First-principles data

orthorhombic GaSiAs (Imm2, orthorhombic) by DFT (r2SCAN) => bulk modulus K 79 GPa
hexagonal Zr₂TcAl₃ (P6₃/mmc, hexagonal) by DFT (r2SCAN) => bulk modulus K 143 GPa
tetragonal NbVO₅ (P4/n, tetragonal) by r2SCAN+U+rVV10 => bulk modulus K 51 GPa
orthorhombic Ba₂Pd₃ (Cmce, orthorhombic) by DFT (r2SCAN) => bulk modulus K 57 GPa